Simulation summary

Formula & Case & Functional & Remark & Fermi level, counted upwards from the conduction band minimum, at which the ion takes two electrons and parts into a neutral O vacancy and a distant ion (charge +1) [eV] \\
\hline
one F atom replacing one O atom in a-InGaZnO$_{4}$ & at an O site originally bonded to Ga at 1.86 Å, Zn at 1.97 Å, In at 2.21 Å & HSE06 (relaxed in HSE06) & a learned potential made the glass; not checked against measurements; one site in one model; includes a lasting rearrangement of the glass & 0.57 \\